Computed values

[GGA-PBEsol] TiSi (Cmmm), neutral Ti vacancy, 32-atom cell: mean outward relaxation of the nearest neighbours around the defect = -0.059 Å, max. displacement of host atoms = 0.143 Å
[GGA-PBE] CdO6Y2Zr (#14): mean atomic volume = 14 Å3/atom